Calculated properties

AlGa2PAs2 (I-4m2)
functional: DFT-PBEsol
c13: 54.27 GPa
c33: 117.1 GPa
c44: 56.42 GPa
isotropic Poisson ratio (VRH): 0.252
calculated Vickers hardness (empirical relation): 6.739 GPa
aggregate compressional wave velocity VP: 5.534 km s⁻¹